Simulation summary

Ga2AlBN2As2 [#7], 2 + 2 superlattice by GGA-PBEsol -> mean distance from Al to its nearest neighbour 1.875 Å, mean distance from B to its nearest neighbour 1.561 Å
AlGaNP [Pm], 3 + 3 superlattice by GGA-PBE -> mean distance from Al to its nearest neighbour 1.963 Å, mean distance from Ga to its nearest neighbour 2.061 Å
Al2Ga2N2PAs [#1], 2 + 2 superlattice by GGA-PBEsol -> mean distance from Al to its nearest neighbour 1.950 Å